First-principles data

- copper aluminate spinel, 3 GPa: PBEsol DOS within ~0.4 eV of E_F 0.483 states/eV per atom, spin polarisation in the vicinity of the Fermi level -68.97 %, largest single-site spin moment (m_max) 0.637 μ_B
- Sc3As2Se (C2/m), Immm order: PBEsol DOS within ~0.4 eV of E_F 0.329 states/eV per atom
- Ta3Ti3WIr5 (Cmm2), at 10 GPa: HSE06 DOS within ~0.4 eV of E_F 0.400 states/eV per atom
- niobium diselenide (P63/mmc): r2SCAN+rVV10 DOS within ~0.4 eV of E_F 0.605 states/eV per atom
- W4Nb3ReSn4 (Amm2): r²SCAN DOS within ~0.4 eV of E_F 0.514 states/eV per atom
- Ni3PtAg5 (Imm2), antiferromagnetic order between adjacent (100) planes: PBEsol (remark: doubtful: a label or description may not fit the structure that was computed) DOS within ~0.4 eV of E_F 1.052 states/eV per atom, largest single-site spin moment (m_max) 0.395 μ_B, total energy relative to the FM-initialised calculation 3.50 meV per Ni atom
- Ni7PtSn8 (P-3m1), -2.25% uniaxial strain along [1-100], other dimensions held: r2SCAN+SOC DOS within ~0.4 eV of E_F 0.430 states/eV per atom
- Ti5NbIr6 (Immm), in the Ti5NbCo6 lattice: HSE06 DOS within ~0.4 eV of E_F 0.382 states/eV per atom
- AgAuGa2Se8 (P-1): r2SCAN+SOC DOS within ~0.4 eV of E_F 0.351 states/eV per atom
- Ti2TaNbCo2Al10 (I4/mmm): PBEsol DOS within ~0.4 eV of E_F 0.777 states/eV per atom, isotropic shear modulus μ (Hill approximation) 82.75 GPa, isotropic Young's modulus in the Voigt–Reuss–Hill (VRH) scheme 206.4 GPa, C11 304.2 GPa, C12 35.36 GPa, C13 79.13 GPa
- NbMo3S2Se6 (P3m1): HSE06+D3(BJ) DOS within ~0.4 eV of E_F 0.159 states/eV per atom
- Zr2CrHf2Mn (Cmcm): WC DOS within ~0.4 eV of E_F 1.133 states/eV per atom
- Ga5B3N7Sb (P3m1): rev-vdW-DF2 DOS within ~0.4 eV of E_F 0.067 states/eV per atom
- TaNb2Mo3 (I4/mmm): HSE06 DOS within ~0.4 eV of E_F 0.593 states/eV per atom
- Ti4S3SeTe4 (P3m1): vdW-DF2 (remark: doubtful) DOS within ~0.4 eV of E_F 0.714 states/eV per atom
- Fe6PtPd (C2/m), P4/mmm order: PBEsol DOS within ~0.4 eV of E_F 1.189 states/eV per atom, spin polarisation in the vicinity of the Fermi level -36.59 %, largest single-site spin moment (m_max) 2.671 μ_B